Calculated properties

Si(100) 2×1 with both atoms of every dimer bearing one H, etch step (*Si)SiF3 + HF(g) + H2O(g) → *SiH + H2O(g) + SiF4(g) (HF breaking the last Si-Si back bond, with H2O as the proton's relay; once the site has reacted with 2 HF), 1.18 nm² surface cell by transition-state theory on ωB97M-V//r²SCAN+rVV10 (remark: r2SCAN+rVV10 missed its lab check on barriers) -> log10 of the unimolecular rate constant in s⁻¹ at 25 °C, adsorbed state to transition state -15.8, log10 of the unimolecular rate constant in s⁻¹ at 250 °C, adsorbed state to transition state -4.6, log10 of the unimolecular rate constant in s⁻¹ at 600 °C, adsorbed state to transition state 1.2